Simulation summary

| Crystal | Space group | Case | Theory | Result |
|---|---|---|---|---|
| HfTi2NbN4 | P4mm | B substituting for N (next to 1 Hf, 4 Nb and 1 Ti), 1 in 16 | r2SCAN+SOC | N(E) within ~0.4 eV of E_F 0.393 states/eV per atom |
| FeNi4Zn3 | P4/mmm | Ag substituting for Ni (next to 4 Fe, 4 Ni and 4 Zn), 25% Ag | r2SCAN meta-GGA | N(E) within ~0.4 eV of E_F 0.475 states/eV per atom; spin polarization around the Fermi energy -33.72 %; total spin magnetic moment of the cell 3.454 Bohr magnetons; maximum spin magnetic moment on a single atom 3.138 Bohr magnetons |
| Ag3Ga2Al6 | R-3m | neutral N interstitial, 44-atom cell | MS-PBEl | N(E) within ~0.4 eV of E_F 0.308 states/eV per atom |
| Ca2Sc2AlSe6 | C2/m | - | SG4 | N(E) within ~0.4 eV of E_F 0.341 states/eV per atom; mixing energy relative to Ca₂Sc₃Se₆ and Ca₂Al₃Se₆ in the C2/m structure 7.811 meV atom⁻¹ |